DFT results

r²SCAN on HSE06 geometries run on alpha-Al2O3 (R-3c), Ga on Al's site next to Y on Al's site, charge +1, spin 1/2, about C1 symmetry, nucleus: O with 4 Al at 1.87 to 2.02 Å, 2.43 Å from the atom with the most spin (remark: in a test radical the isotropic part was over 25% off the all-electron value) finished: isotropic hyperfine interaction with the oxygen-17 nucleus = -24.5 MHz, A_dip(¹⁷O) (A∥ = A_iso + 2A_dip) = -26.1 MHz
r²SCAN on HSE06 geometries run on monoclinic HfO2 (P21/c), Al on Hf's site next to interstitial Cu, charge +3, spin 1/2, about C1 symmetry, nucleus: O with 1 Al at 2.03 Å, 3 Hf at 2.22 to 2.70 Å and 1 Cu at 2.36 Å, 2.47 Å from the atom with the most spin (remark: in a test radical the isotropic part was over 25% off the all-electron value) finished: isotropic hyperfine interaction with the oxygen-17 nucleus = -22.5 MHz, A_dip(¹⁷O) (A∥ = A_iso + 2A_dip) = -19.0 MHz
HSE06 run on baddeleyite (ZrO2), pair made of a N-for-O substitution and a Nb-for-Zr substitution, charge -1, spin 1/2, on the O site with 4 Zr at a mean 2.21 Å, about C1 symmetry, nucleus: O with 2 Zr at 2.03 to 2.07 Å and 1 Nb at 2.12 Å, 2.12 Å from the atom with the most spin finished: isotropic hyperfine interaction with the oxygen-17 nucleus = 2.41 MHz, A_dip(¹⁷O) (A∥ = A_iso + 2A_dip) = -2.32 MHz, C_Q(¹⁷O) = 1.11 MHz, electric field gradient asymmetry parameter = 0.79, Voronoi spin population of the atom = 0.020 electrons
PBEsol on HSE06 geometries run on hafnon (HfSiO4), pair made of a F-for-O substitution and a N-for-O substitution, charge +1, spin 1/2, about Cs symmetry, nucleus: O with 1 Si at 1.63 Å and 2 Hf at 2.11 to 2.29 Å, 2.76 Å from the atom with the most spin, mean of 2 alike finished: isotropic hyperfine interaction with the oxygen-17 nucleus = -8.98 MHz, A_dip(¹⁷O) (A∥ = A_iso + 2A_dip) = -5.85 MHz, Voronoi spin population of the atom = 0.036 electrons
DD-PBE0 on HSE06 geometries run on argutite (GeO2), Mn-for-Ge substitution, charge 0, spin 3/2, about D2h symmetry, nucleus: O with 3 Ge at 1.88 to 1.92 Å, 4.32 Å from the atom with the most spin, mean of 2 alike finished: isotropic hyperfine interaction with the oxygen-17 nucleus = 0.32 MHz, A_dip(¹⁷O) (A∥ = A_iso + 2A_dip) = 0.23 MHz, C_Q(¹⁷O) = 8.08 MHz, Voronoi spin population of the atom = -0.005 electrons
r²SCAN on HSE06 geometries run on zinc oxide (ZnO), pair made of a Li-for-Zn substitution and a Mg-for-Zn substitution, charge 0, spin 1/2, about Cs symmetry, nucleus: O with 4 Zn at 1.95 to 1.99 Å, 3.05 Å from the atom with the most spin, mean of 2 alike (remark: in a test radical the isotropic part was over 25% off the all-electron value) finished: isotropic hyperfine interaction with the oxygen-17 nucleus = -4.70 MHz, A_dip(¹⁷O) (A∥ = A_iso + 2A_dip) = -7.28 MHz
DD-PBE0 on HSE06 geometries run on rutile SnO2 (P4_2/mnm), Os-for-Sn substitution, charge +3, spin 1/2, about D2h symmetry, nucleus: O with 1 Os at 1.89 Å and 2 Sn at 2.18 to 2.23 Å, 1.89 Å from the atom with the most spin, mean of 4 alike finished: isotropic hyperfine interaction with the oxygen-17 nucleus = -4.03 MHz, A_dip(¹⁷O) (A∥ = A_iso + 2A_dip) = -9.70 MHz, C_Q(¹⁷O) = -2.95 MHz, Voronoi spin population of the atom = 0.055 electrons
DD-PBE0 on HSE06 geometries run on β-Ga2O3 (C2/m), As on Ga's site, charge +1, spin 1/2, on the Ga site with 4 O at a mean 1.84 Å, about Cs symmetry, nucleus: O with 1 As at 1.92 Å and 3 Ga at 2.04 to 2.08 Å, 1.92 Å from the atom with the most spin (remark: this charge is never the stable one) finished: isotropic hyperfine interaction with the oxygen-17 nucleus = -176 MHz, A_dip(¹⁷O) (A∥ = A_iso + 2A_dip) = -40.7 MHz, C_Q(¹⁷O) = -4.42 MHz, Voronoi spin population of the atom = 0.240 electrons